Calculated properties

[r2SCAN+rVV10] tetragonal Al4SnTe4 [No. 82], neutral Al vacancy, under aluminum-rich conditions: formation energy E_f = 2.13 eV
[r²SCAN] majindeite (Mg2Mo3O8), neutral O vacancy, under oxygen-rich conditions: formation energy E_f = 4.71 eV
[r²SCAN] B2 CoAl, neutral Co vacancy, under cobalt-rich conditions: formation energy E_f = 1.37 eV
[r²SCAN] rhombohedral LiSrCaAlSbSe2 [No. 166], neutral Se vacancy, under selenium-rich conditions: formation energy E_f = 5.16 eV
[r²SCAN] Ca8As2S5 [C2/m], neutral S vacancy, S-rich: formation energy E_f = 5.28 eV
[r2SCAN+rVV10] Mg3CdTe4 [I-42m], neutral Cd vacancy, Cd-rich: formation energy E_f = 3.52 eV
[r²SCAN] monoclinic NiZn15Si16P32 [No. 3], neutral Zn vacancy, under zinc-rich conditions: formation energy E_f = 3.36 eV
[r2SCAN+rVV10] Sr6Mg2Sb2Te5 [R-3m], neutral Te vacancy, Te-rich: formation energy E_f = 4.68 eV
[r²SCAN] monoclinic Rb3Cu3W2S7 [No. 4], neutral Cu vacancy, under copper-rich conditions: formation energy E_f = 1.32 eV
[r²SCAN] rhombohedral Mg2PtCu3 [No. 166], neutral Mg vacancy, under magnesium-rich conditions: formation energy E_f = 1.91 eV
[HSE06] calcite-type AlBO3, neutral O vacancy, under oxygen-rich conditions: formation energy E_f = 6.96 eV
[r²SCAN] monoclinic Sr10As2Se7 [No. 12], neutral Se vacancy, under selenium-rich conditions: formation energy E_f = 5.07 eV
[r²SCAN] NiPd11Zn4 [P-42m], neutral Zn vacancy, Zn-rich: formation energy E_f = 2.45 eV
[r²SCAN] tetragonal Fe3AlSi2 [No. 123], neutral Fe vacancy, under iron-rich conditions: formation energy E_f = 1.17 eV
[r²SCAN] YbHf6O10N2 [P1], neutral N vacancy, N-rich: formation energy E_f = 4.11 eV
[r²SCAN] cubic Y3Ga3Ti2O12 [No. 230], neutral Ga vacancy, under gallium-rich conditions: formation energy E_f = -0.95 eV